In2O3 (amorphous), O atom (bonded to 4 In at 2.10 to 2.38 Å), non-defective cell, melt-quench realization 4 by r²SCAN with semicore states (remark: such values missed their lab check; a learned potential made the glass) -> ¹⁷O quadrupole coupling constant (C_Q) -1.38 MHz
amorphous phase of InGaZnO4 (3 K/ps quench), O atom (bonded to 2 In and 1 Ga at 1.84 to 2.04 Å), non-defective cell, melt-quench realization 1 by r²SCAN with semicore states (remark: such values missed their lab check; a learned potential made the glass) -> ¹⁷O quadrupole coupling constant (C_Q) 5.18 MHz
amorphous phase of In-Ga-Zn-O with 2:1:1 cation stoichiometry, O atom (bonded to 2 In and 1 Ga; 3.40 Å from the defect) at an O vacancy holding one H (charge +1; as H on metal; the missing O was bonded to 2 In and 1 Ga; nearest metals In at 2.1 Å, In at 2.1 Å, Ga at 2.8 Å, Zn at 3.7 Å and Ga at 3.9 Å) by HSE06 on r²SCAN geometries (remark: such values missed their lab check; a learned potential made the glass; includes a lasting rearrangement of the glass) -> ¹⁷O quadrupole coupling constant (C_Q) 5.10 MHz
amorphous In-Ga-Zn oxide (In:Ga:Zn = 4:2:3), O atom (bonded to 3 In; 2.50 Å from the defect) at an O vacancy holding one H (charge -1; as H on metal; the missing O was bonded to 1 In, 1 Ga and 1 Zn; nearest metals Ga at 1.4 Å, In at 1.8 Å, Zn at 2.2 Å, In at 3.2 Å and Zn at 3.3 Å) by r²SCAN (remark: such values missed their lab check; a learned potential made the glass; it may ionize in a larger cell; metals trap two of the electrons, and in HSE06 such forms are almost never as stable as charge +1) -> ¹⁷O quadrupole coupling constant (C_Q) 6.29 MHz, quadrupolar asymmetry parameter η_Q 0.56
amorphous In-Ga oxide (In:Ga = 1:2), O atom (bonded to 3 Ga; to 1 In and 3 Ga without the defect; 3.55 Å from the defect) at an O vacancy (charge +2; the missing O was bonded to 1 In and 2 Ga; nearest metals Ga at 1.7 Å, Ga at 1.9 Å, In at 2.2 Å, In at 3.2 Å and Ga at 3.5 Å) by HSE06 on r²SCAN geometries (remark: such values missed their lab check; a learned potential made the glass) -> ¹⁷O quadrupole coupling constant (C_Q) 5.07 MHz
In-Zn-O in the amorphous phase (In:Zn at. ratio 5:1), O atom (bonded to 3 In and 1 Zn; 3.06 Å from the defect) at an O vacancy (charge +2; the missing O was bonded to 4 In; nearest metals In at 2.1 Å, In at 2.2 Å, In at 2.3 Å, In at 2.3 Å and In at 3.4 Å) by LAK on r²SCAN geometries (remark: such values missed their lab check; a learned potential made the glass; includes a lasting rearrangement of the glass; the sign means little, as η is near 1) -> ¹⁷O quadrupole coupling constant (C_Q) -2.50 MHz
Ga-Zn-O in the amorphous phase (Ga:Zn at. ratio 1:2), O atom (bonded to 1 Ga and 3 Zn; 2.83 Å from the defect) at an O vacancy holding one H (charge -1; as H on metal; the missing O was bonded to 1 Ga and 3 Zn; nearest metals Zn at 1.5 Å, Zn at 1.6 Å, Zn at 1.8 Å, Zn at 2.0 Å and Zn at 3.3 Å) by r²SCAN (remark: such values missed their lab check; a learned potential made the glass; metals trap two of the electrons, and in HSE06 such forms are almost never as stable as charge +1) -> ¹⁷O quadrupole coupling constant (C_Q) -1.64 MHz, quadrupolar asymmetry parameter η_Q 0.12
amorphous In-Ga-Zn oxide (In:Ga:Zn = 5:1:3), O atom (bonded to 3 In and 1 Ga at 1.86 to 2.46 Å), defect-free, quenched sample 4 by r²SCAN (remark: such values missed their lab check; a learned potential made the glass) -> ¹⁷O quadrupole coupling constant (C_Q) 3.15 MHz, quadrupolar asymmetry parameter η_Q 0.75
Ga-Zn-O in the amorphous phase (Ga:Zn at. ratio 5:1), O atom (bonded to 4 Ga; 3.13 Å from the defect) at an O vacancy holding one H (charge -1; as H on metal; the missing O was bonded to 3 Ga; nearest metals Ga at 1.3 Å, Ga at 2.0 Å, Ga at 2.4 Å, Ga at 3.0 Å and Ga at 3.5 Å) by HSE06 on r²SCAN geometries (remark: such values missed their lab check; a learned potential made the glass; metals trap two of the electrons, and in HSE06 such forms are almost never as stable as charge +1) -> ¹⁷O quadrupole coupling constant (C_Q) 2.43 MHz
amorphous In-Ga-Zn oxide (In:Ga:Zn = 4:1:1), O atom (bonded to 4 In at 2.12 to 2.40 Å), defect-free, quenched sample 3 by LAK on r²SCAN geometries (remark: such values missed their lab check; a learned potential made the glass) -> ¹⁷O quadrupole coupling constant (C_Q) 0.87 MHz
amorphous phase of In-Ga-Zn-O with 1:3:2 cation stoichiometry, O atom (bonded to 3 Ga at 1.80 to 1.93 Å), non-defective cell, melt-quench realization 7 by HSE06 on r²SCAN geometries (remark: such values missed their lab check; a learned potential made the glass) -> ¹⁷O quadrupole coupling constant (C_Q) 5.15 MHz
amorphous phase of In-Ga-Zn-O with 3:1:2 cation stoichiometry, O atom (bonded to 2 In, 1 Ga and 1 Zn at 1.81 to 2.48 Å), non-defective cell, melt-quench realization 2 by r²SCAN (remark: such values missed their lab check; a learned potential made the glass) -> ¹⁷O quadrupole coupling constant (C_Q) -2.98 MHz, quadrupolar asymmetry parameter η_Q 0.78
amorphous phase of In-Ga-Zn-O with 3:1:1 cation stoichiometry, O atom (bonded to 2 In and 1 Ga; 3.20 Å from the defect) at interstitial H (charge -1; as H on metal; nearest metals In at 1.8 Å, Ga at 1.9 Å, In at 2.8 Å, In at 3.0 Å and In at 3.2 Å) by HSE06 on r²SCAN geometries (remark: such values missed their lab check; a learned potential made the glass; usually not the lowest form at this charge) -> ¹⁷O quadrupole coupling constant (C_Q) 4.34 MHz
In-Zn-O in the amorphous phase (In:Zn at. ratio 1:1), O atom (bonded to 1 In and 3 Zn; 3.38 Å from the defect) at interstitial H (charge -1; as a hydroxyl; nearest metals Zn at 2.5 Å, Zn at 2.5 Å, Zn at 2.6 Å, In at 2.6 Å and In at 2.6 Å) by LAK on r²SCAN geometries (remark: such values missed their lab check; a learned potential made the glass; metals trap two of the electrons, and in HSE06 such forms are almost never as stable as charge +1) -> ¹⁷O quadrupole coupling constant (C_Q) 1.81 MHz
amorphous phase of In-Ga-Zn-O with 2:2:1 cation stoichiometry, O atom (bonded to 2 In and 1 Ga; 3.88 Å from the defect) at interstitial H (charge -1; as H on metal; nearest metals Zn at 1.8 Å, In at 1.8 Å, Ga at 2.5 Å, Ga at 3.1 Å and In at 3.2 Å) by HSE06 on r²SCAN geometries (remark: such values missed their lab check; a learned potential made the glass; usually not the lowest form at this charge) -> ¹⁷O quadrupole coupling constant (C_Q) 5.19 MHz
amorphous phase of In-Ga-Zn-O with 2:1:2 cation stoichiometry, O atom (bonded to 1 In and 3 Zn at 1.91 to 2.15 Å), non-defective cell, melt-quench realization 3 by LAK on r²SCAN geometries (remark: such values missed their lab check; a learned potential made the glass; the sign means little, as η is near 1) -> ¹⁷O quadrupole coupling constant (C_Q) 2.34 MHz